First-principles data

[r2SCAN] Ca2ScSbO6 (P21/c): dominant Raman mode frequency = 750 1/cm, percentage of the total Raman spectral area in the strongest line = 29, Raman efficiency of the strongest peak = 89 ×10⁻⁹ per cm per sr, spectrally integrated Raman efficiency (all bands) = 300 ×10⁻⁹ per cm per sr, average electronic dielectric constant = 3.89
[r2SCAN] hexagonal Ga2S3 (P61): dominant Raman mode frequency = 227 1/cm, percentage of the total Raman spectral area in the strongest line = 45, Raman efficiency of the strongest peak = 1000 ×10⁻⁹ per cm per sr, spectrally integrated Raman efficiency (all bands) = 2200 ×10⁻⁹ per cm per sr, average electronic dielectric constant = 5.46 [experiment: Ga2S3 (γ, F-43m): electronic permittivity 5.8 (298 K, infrared reflectivity)]